Simulation summary

Formula & Space group & Case & Method & Remark & Result \\
\hline
VZn3 & Pm-3m, cubic & - & RPBE & - & N(E) within ~0.4 eV of EF 0.493 states/eV per atom \\
TaAs & I41md, tetragonal & (100)-oriented surface, t_film = 3.5 Å & PET-OMAD-S (machine-learned potential) & - & surface formation energy 1.97 J m⁻² \\
Cd3ZnS4 & P3m1, trigonal & P at the S position (P_S) (site 1 of 4), with 6.25% phosphorus and -2.4% equibiaxial strain parallel to (0001) in the ordered crystal's frame & revPBE & doubtful: the moment doesn't fit the electron count, so bands are partly filled on this k-mesh & net spin magnetic moment per cell 0.774 μB; highest spin magnetic moment among all atomic sites 0.393 μB \\
CoSn2 & I4/mcm & neutral Co vacancy, 24-atom cell, Sn-rich & PET-OMat-S (machine-learned potential) & - & energy of formation 0.29 eV \\